## hexagonal VSi2(0001) surface, 10.6 Å film
DFT (PBE) results
work function Φ: 4.10 eV
experimental value: VSi2 (P6222): work function 3.2 eV (298 K)

## gamma-LiAlO2(001) surface, 6.3 Å film
revPBE+D3(BJ) results
ionization energy: 6.27 eV

## TiNbP2 (Imm2), (100) surface, 5.0 Å film
DFT (PBEsol) results
remark: doubtful: it includes the strain energy of another functional's geometry
surface energy σ: 2.55 J/m^2

## zincblende ZnO(110) surface, 11.3 Å film
DFT (PBEsol) results
E_vac − E_CBM: 4.98 eV
experimental value: ZnO (wurtzite, P63mc): electron affinity 4.57 eV (298 K)

## CoNiGeSi(010) surface (P21/m), 6.5 Å film
DFT (PBEsol) results
surface energy σ: 2.09 J/m^2

## GaAl4P3As2(11-20) surface (R3m), 5.9 Å film
WC results
ionization energy: 5.33 eV

## Al2PSb (P3m1)
DFT (PBEsol) results
calculated bandgap: 0.23 eV

## Ti5RuAl10 (P4mm), Hf substituting for Ti (site 3 of 5), 10% Hf
r2SCAN meta-GGA results
cell parameter a: 3.910 Å
c-axis lattice parameter: 16.33 Å
mean dopant–neighbour distance over the 12 closest atoms: 2.850 Å
volume change per atom: 1.018 %

## AlGaNP (P3m1)
PET-OMAD-S (machine-learned potential) results
bulk elastic modulus: 110 GPa

## CsRbB2C14 (Imm2)
PET-OMat-S (machine-learned potential) results
highest Γ-point phonon frequency of the simulation cell: 1482 cm-1
ΔE_mix vs. Amm2 CsBC7 and Amm2 RbBC7: 0.307 meV atom⁻¹

## CoFe (R-3m), (10-10) surface, 3.6 Å film
DFT (PBEsol) results
surface energy σ: 2.73 J/m^2

## Ge3Si5 (Amm2), neutral Si vacancy defect (site 1 of 4), 32-atom cell, Ge-rich
PET-OMat-S (machine-learned potential) results
defect formation energy: 3.00 eV

## InGaAl2N4(11-20) surface (P3m1), 6.5 Å film
DFT (PBE) results
remark: doubtful: it includes the strain energy of another functional's geometry
surface energy σ: 1.53 J/m^2

## VO2, slab model of the (100) surface, about 11 Å thick
DFT (PBEsol) results
N(E) within ~0.2 eV of EF: 0.470 states/eV per atom
spin polarization P close to the Fermi level: 83.19 %
maximum atom-resolved spin moment: 1.263 Bohr magnetons

## Ba2ZrTiO6 (Fm-3m)
DFT (PBE) results
ΔEf: -3.22 eV/atom

## Ga2AsCl (Pmn21), (100) surface, 6.0 Å film
r2SCAN meta-GGA results
remark: doubtful: it includes the strain energy of another functional's geometry
surface energy σ: 0.28 J/m^2

## As2Te3, S substituting for As (3-fold site) in a sheet, 12.5% S
DFT (PBE) results
thickness excluding van der Waals radii: 6.334 Å
mean dopant–neighbour distance over the 3 closest atoms: 2.694 Å
relative change in area per atom: 0.378 %

## wurtzite GeC
DFT (PBEsol) results
calculated bandgap: 2.26 eV

## CGe2Si5 (R3m)
DFT (PBE) results
N(E) within ~0.4 eV of EF: 0.095 states/eV per atom

## NbTi3Si2Ge2 (Pmmm), Sb substituting for Si, 12.5% Sb
DFT (PBEsol) results
N(E) within ~0.4 eV of EF: 0.594 states/eV per atom

## IrPtGe2 (Pmn21)
MACE-MPA-0 (machine-learned potential) results
Voigt–Reuss–Hill shear modulus: 61.80 GPa
Hill-averaged Young's modulus: 164.7 GPa
Poisson's ratio (Voigt–Reuss–Hill average): 0.333
longitudinal wave speed cL in a polycrystal: 4.262 km s⁻¹
polycrystalline transverse sound velocity: 2.134 km s⁻¹
Debye temperature from elastic constants: 281.1 K

## ZrSiO4 (I-4m2)
DFT (PBEsol) results
average high-frequency dielectric constant: 2.317
experimental value: ZrSiO4 (phase not stated): electronic permittivity 3.8 (refractive index squared)

## CsSrI3 (P1)
DFT (PBE) results
me*: 0.34 m_0

## AlB2(11-20) surface (P6/mmm), 10.5 Å film
DFT (PBEsol) results
average nearest-neighbor distance: 1.914 Å
slab thickness between the outermost nuclei: 9.433 Å
shortest interatomic distance d_min: 1.653 Å